DFT results

Formula, System, Functional, Remark, Result
β-Si3N4 (0001) facet functionalized with NH2 at 6.0/nm² and NH at 6.0/nm², "C atom (in a molecule with no bond to the surface; bonded to 3 H and O) of intact adsorbed Hf(MeCp)2Me(OMe), adsorbed at an areal density of 0.67/nm²", PBEsol ΔSCF on r²SCAN+rVV10 geometries, "its lab check passed, but had no case like this", binding energy Eb of the carbon 1s level with respect to the vacuum level of the surface without adsorbates (calibrated to one measured line) 290.33 eV
amorphous Ta2O5 with a surface OH density of 4.7 nm⁻², "C atom (in C6H16HfN2; bonded to 3 H and C; one of 2 alike) of the adsorbed product of the step O-H* + O-Hf(NEtMe)3* → (O)2Hf(NEtMe)2* + HNEtMe (earlier: Hf(NEtMe)4 binds at O-H and loses NEtMe as HNEtMe), adsorbed at an areal density of 0.79/nm²", PBEsol ΔSCF on r²SCAN+rVV10 geometries, "its lab check passed, but had no case like this; one small patch, and a learned potential made the glass; the surface is metastable, as it has a lower form; the product may have lower forms", binding energy Eb of the carbon 1s level with respect to the vacuum level of the surface without adsorbates (calibrated to one measured line) 289.40 eV
Ru(0001) surface with a 1/4 ML p(2×2) oxygen adlayer in hcp hollow sites, "C atom (in C2H5Zn; bonded to 2 H, C and Zn) of reacted ZnEt2 (split into C2H5Zn (on Ru) and C2H5 (on Ru)), adsorbed at an areal density of 0.57/nm²", PBEsol ΔSCF on r²SCAN+rVV10 geometries, "its lab check passed, but had no case like this; other products may be lower", "C 1s BE (vs. EF, one-point calibration to experiment) 283.21 eV"
"hydroxylated monoclinic ZrO2(001), with 7.5 bridging OH per nm²", "C atom (in C2H3O2; bonded to 3 H and C) of reacted acetic acid (split into C2H3O2 (on Zr) and H (on O)), coverage 0.93 per nm²", HSE06 ΔSCF on r²SCAN+rVV10 geometries, "its lab check passed, but had no case like this; other products may be lower", binding energy Eb of the carbon 1s level with respect to the vacuum level of the surface without adsorbates (calibrated to one measured line) 290.14 eV
bare Cu(111) slab, "C atom (bonded to 3 H and C) of intact adsorbed C2H5, adsorbed at an areal density of 1.14/nm²", RPBE ΔSCF on r²SCAN+rVV10 geometries, -, "C 1s BE (vs. EF, one-point calibration to experiment) 284.43 eV"
OH-terminated bixbyite In2O3(111) with a bridging OH density of 3.4 nm⁻², "C atom (in C5H7O2; bonded to 3 H and C; one of 2 alike) of reacted acetylacetone (enol) (split into C5H7O2 (on In) and H (on O)), adsorbed at an areal density of 0.56/nm²", PBEsol ΔSCF on r²SCAN+rVV10 geometries, other products may be lower, binding energy Eb of the carbon 1s level with respect to the vacuum level of the surface without adsorbates (calibrated to one measured line) 289.35 eV
bare Pt(111) slab, "C atom (bonded to H and 2 C, and to Pt of the surface) of intact adsorbed hexafluoroacetylacetone (enol), adsorbed at an areal density of 0.94/nm²", r²SCAN ΔSCF on r²SCAN+rVV10 geometries, "its lab check passed, but had no case like this", "C 1s BE (vs. EF, one-point calibration to experiment) 284.28 eV"
bare W(110) slab, "C atom (bonded to 2 H, C and Zn) of intact adsorbed ZnEt2, adsorbed at an areal density of 0.88/nm²", RPBE ΔSCF on r²SCAN+rVV10 geometries, "its lab check passed, but had no case like this; at best metastable, as a reacted form is lower", "C 1s BE (vs. EF, one-point calibration to experiment) 283.11 eV"
amorphous HfO2 with 6.7 F per nm², "C atom (bonded to 3 H and C; C-C 1.53 Å) of intact adsorbed Ru(EtCp)2, coverage 0.84 per nm²", PBEsol ΔSCF on r²SCAN+rVV10 geometries, "its lab check passed, but had no case like this; one small patch, and a learned potential made the glass; the surface is metastable, as it has a lower form", binding energy Eb of the carbon 1s level with respect to the vacuum level of the surface without adsorbates (calibrated to one measured line) 290.23 eV
(101)-oriented α-cristobalite SiO2 with a single-silanol surface concentration of 4.9 × 10¹⁴ cm⁻², "C atom (in C2H7NSSb; bonded to 3 H and N; one of 2 alike) of the adsorbed product of the step O-Sb(NMe2)2* + H2S → O-Sb(NMe2)(SH)* + HNMe2 (earlier: Sb(NMe2)3 binds at O-H and loses NMe2 as HNMe2), adsorbed at an areal density of 0.61/nm²", HSE06 ΔSCF on r²SCAN+rVV10 geometries, "its lab check passed, but had no case like this; the product may have lower forms; less sure, as electrons probably drifted into a level that the hole pulls down", binding energy Eb of the carbon 1s level with respect to the vacuum level of the surface without adsorbates (calibrated to one measured line) 291.45 eV
bare Ta(110) slab, "C atom (in C3H9Si; bonded to 3 H and Si, and to Ta of the surface; one of 2 alike) of the adsorbed product of the step SiHMe3 → SiMe3* + H*, adsorbed at an areal density of 0.81/nm²", PBEsol ΔSCF on r²SCAN+rVV10 geometries, "its lab check passed, but had no case like this; the product may have lower forms", "C 1s BE (vs. EF, one-point calibration to experiment) 283.96 eV"
2×1-reconstructed Ge(100) slab with both atoms of every dimer singly H-terminated, "C atom (in C6H18N3Zr; bonded to 3 H and N; one of 6 alike) of the adsorbed product of the step Ge-H* + Zr(NMe2)4 → Ge-Zr(NMe2)3* + HNMe2, adsorbed at an areal density of 0.78/nm²", HSE06 ΔSCF on r²SCAN+rVV10 geometries, "its lab check passed, but had no case like this; the product may have lower forms", binding energy Eb of the carbon 1s level with respect to the vacuum level of the surface without adsorbates (calibrated to one measured line) 290.94 eV
OH/4H-SiC(0001) (1 OH on every top-layer Si), "C atom (bonded to H, O and 2 C) of intact adsorbed AlMe2(OiPr), adsorbed at an areal density of 1.02/nm²", r²SCAN ΔSCF on r²SCAN+rVV10 geometries, "its lab check passed, but had no case like this; an idealized termination", binding energy Eb of the carbon 1s level with respect to the vacuum level of the surface without adsorbates (calibrated to one measured line) 291.20 eV; C 1s core-level shift with respect to the substrate line 3.55 eV; initial-state contribution to the substrate-referenced carbon 1s binding-energy shift 1.72 eV; final-state contribution to the C 1s core-level shift relative to the substrate peak 1.83 eV
"AlN(10-10), with one NH2 on each top Al and one H on each top N", "C atom (in C2H5Zn; bonded to 3 H and C) of the adsorbed product of the step N-H* + ZnEt2 → N-ZnEt* + C2H6, coverage 1.08 per nm²", PBEsol ΔSCF on r²SCAN+rVV10 geometries, "its lab check passed, but had no case like this; the product may have lower forms", binding energy Eb of the carbon 1s level with respect to the vacuum level of the surface without adsorbates (calibrated to one measured line) 289.16 eV
bare Pd(111) slab, "C atom (bonded to H, 2 C and Ru; C-C 1.43 to 1.44 Å, C-Ru 2.17 Å; one of 3 alike) of intact adsorbed Ru(EtCp)2, adsorbed at an areal density of 0.95/nm²", r²SCAN ΔSCF on r²SCAN+rVV10 geometries, "its lab check passed, but had no case like this; partly dissociated, with a bond stretched by over 18%", "C 1s BE (vs. EF, one-point calibration to experiment) 284.53 eV"
bare Mo(110), "C atom (in C5H5; bonded to H and 2 C, and to 2 Mo of the surface; one of 4 alike) of the adsorbed product of the step CoCp2 → Co(C5H5)* + C5H5*, coverage 0.89 per nm²", PBEsol ΔSCF on r²SCAN+rVV10 geometries, "its lab check passed, but had no case like this; the product may have lower forms", "C 1s BE (vs. EF, one-point calibration to experiment) 284.41 eV"